DFT results

When SiF_ads → F_ads + Si_ads on the (0001) surface of ruthenium is calculated with harmonic transition-state theory on rev-vdW-DF2 (remark: this method missed its lab check on barriers), the log10 of the forward rate constant in s⁻¹ at 200 °C is -5.0, the log10 of the forward rate constant in s⁻¹ at 300 °C is -1.8, the log10 of the forward rate constant in s⁻¹ at 400 °C is 0.4 and the 300 °C reverse rate constant per site at unit coverages, log10(k/s⁻¹) is 9.0.
When BH3(ads) → BH2(ads) + H(ads) on Mo(110) at a F precoverage of 7.1 nm⁻² (1.12 nm² cell) is calculated with harmonic transition-state theory on r2SCAN+rVV10//rev-vdW-DF2 (remark: the same calculation in rev-vdW-DF2 missed its lab check on clean surfaces' barriers; the layer rearranges into a higher form than its reference, and a lower one may exist), the log10 of the forward rate constant in s⁻¹ at 200 °C is 13.0, the log10 of the forward rate constant in s⁻¹ at 300 °C is 13.1, the log10 of the forward rate constant in s⁻¹ at 400 °C is 13.1 and the 300 °C reverse rate constant per site at unit coverages, log10(k/s⁻¹) is 9.1.
We ran harmonic transition-state theory on RPBE//rev-vdW-DF2 on the dissociation of adsorbed CH3NH into adsorbed CH2NH and adsorbed H on the Si-terminated (021) surface of C49-TiSi2 (indexed with a < c < b) and found that its log10 of the forward rate constant in s⁻¹ at 200 °C is -3.5, its log10 of the forward rate constant in s⁻¹ at 300 °C is -0.6 and its log10 of the forward rate constant in s⁻¹ at 400 °C is 1.4.
We ran harmonic transition-state theory on RPBE//rev-vdW-DF2 on the reaction RhCp(CO)* → Rh(CO)* + (Cp)* on Rh(111) (remark: DFT didn't follow the whole path) and found that its log10 of the forward rate constant in s⁻¹ at 200 °C is 9.3, its log10 of the forward rate constant in s⁻¹ at 300 °C is 10.0, its log10 of the forward rate constant in s⁻¹ at 400 °C is 10.5 and its 300 °C reverse rate constant per site at unit coverages, log10(k/s⁻¹) is 8.2.